Simulation summary

According to r2SCAN, the (110) surface of AuIn2 in Fm-3m has a surface energy γ of 0.7 J m-2.
According to r2SCAN, cubic ZrPt3 has a heat of formation of -1.1 eV atom⁻¹. As measured, ZrPt3 (P63/mmc) has a formation enthalpy of -552 kJ/mol (298 K).
At the r²SCAN+rVV10 level, a (001)-oriented surface of Bi2MoO5Cl2 in C2/m shows an ionisation potential from a semi-local functional of 8.46 eV and an E_vac − E_CBM (semilocal DFT) of 6.01 eV.
At the HSE06 level, La5YSc4Al5SiO23N in C2 shows a heat of formation of -3.4 eV atom⁻¹.
According to r2SCAN, Na10LiAl11O22 in Cm has a self-trapping energy of the hole polaron of 1.02 eV and a depth of the hole polaron level of 2.18 eV.
At the r²SCAN+rVV10 level, AlMo3Si2ON8H3 in Cm shows a volume per atom of 9 Å^3/atom.
At the r2SCAN level, Cs2Na2SnSi11As10P2 in Pm shows a magnetic moment of 0.0 μB per atom.
According to r2SCAN, BaSc3Ru2Ge in I4/mmm has a surface energy of the most stable facet and termination of 0.21 J m-2 and a work function of the most stable termination of the lowest-energy surface of 2.39 eV.
According to r²SCAN+rVV10, Tl4Hf5O12 in P-3 has a magnetic moment of 0.0 μB per atom.
According to r²SCAN+rVV10, Ag45Bi30As2 in P-1 has a heat of formation of 0.0 eV atom⁻¹.
At the r²SCAN+U level, Cs3VMo2(SO4)6 in P-1 shows a mass density of 3.61 g/cm³ and an energy above the convex hull of competing phases of 0 meV per atom.
At the r2SCAN level, CaHg3O2 in C2/m shows a heat of formation of -1.2 eV atom⁻¹.
According to r2SCAN, BiIn16V15O64 in P1 has a mass density of 5.86 g/cm³, an energy above the convex hull of competing phases of 60 meV per atom and a cohesion energy of 5.21 eV atom⁻¹.
At the r2SCAN level, Ti3Cr2Si3 in P63/mcm shows a modulus of rigidity of 101 GPa and a modulus of elasticity of 247 GPa.
According to r2SCAN, Mg3ZnO4 in Cmmm has a K_0 of 173 GPa.
At the r2SCAN level, Mg2Zr2N in P-3m1 shows a K_0 of 83 GPa.